1. MgBe2Se3 in Cc: DFT-HSE06 computed smallest direct gap 3.86 eV
2. HfZr3N in Pmn2_1, Zn interstitial (Zn_{i}): DFT-r2SCAN interstitial zinc binding energy -1.61 eV, insertion voltage for a single Zn atom -0.81 V, lattice volume expansion due to a single zinc interstitial 20.2 Å^3, total magnetic moment of the cell with one extra Zn atom relative to the pristine cell 0.00 Bohr magnetons
3. CaZrV2O8 in I-4m2: an optimally tuned hybrid (PBE-based, with a spin-orbit correction) offset of the lowest direct gap above the band gap, calculated with the optimally tuned hybrid 0.00 eV
4. Zn3FeSn4P16O48 in P2: DFT-r2SCAN lowest zone-centre optical mode frequency 38 cm^-1, frequency of the highest optical mode at q = 0 neglecting LO–TO splitting 1351 cm^-1